DFT results

With r2SCAN+D3(BJ), we obtain for a Te substitutional on I (Te(I)) in paraelectric antimony sulfide iodide (1 out of 8) a substitution energy of 1.69 eV. Calculations on ilmenite-type zinc metatitanate [R-3] with r2SCAN yield a theoretical band gap of 3.42 eV. In experiments on it, the band gap is 3.1 eV.